Computed values

[GGA-PBE] double perovskite Cs2CuInBr6, at 1.5 GPa: volume = 30.9 Å³ per atom